DFT results

NiSi [Pnma], H-O pair (interstitial H and O off-centre on a vacant Ni site), MnP type structure, 96-site supercell, 2.02 Å apart, sharing no host neighbours, H beside 1 Ni and 2 Si, O beside 3 Si by r²SCAN (remark: not checked against measurements; may include binding to the vacancy beside O) -> binding energy (positive for attraction) 0.447 eV
P diffusion along the coherent interface of Rh(111) with Ru(0001), matched at 1:1 surface cells, rotated by 0°, Ru strained by -0.6% and -0.6% by RPBE (remark: the same calculation in r2SCAN missed its lab check; an idealized interface) -> segregation energy referenced to the solute's lowest-energy site in bulk Rh (negative values favor segregation) -0.04 eV
water-induced Si–O bond scission in aqueous Si(OH)2F-OSi(OH)3 (a molecular model of SiO2), 2 further explicit waters, in pure water, associative path by r2SCAN-D4/SMD//B3LYP-D4 (remark: this method missed its lab check) -> maximum Gibbs energy rise from the reactants or any minimum to a later transition state at 25 °C 51.9 kJ mol⁻¹, per-bond log10 TST rate (rate in s⁻¹) in water alone at T = 25 °C 3.7
α-cristobalite SiO2(101) with 4.9 single silanols per nm², reaction O-Sb(OEt)2* → O-Sb(OH)(OEt)* + CH2=CH2 (alkene elimination; following O-H* + Sb(OEt)3 → O-Sb(OEt)2* + EtOH; the grafted Sb is bonded to one O of the surface), 1.63 nm² cell by ωB97M-V//r2SCAN+rVV10 (remark: not checked against measurements) -> reaction barrier 2.49 eV, reverse barrier height with respect to the products in their adsorbed state 1.68 eV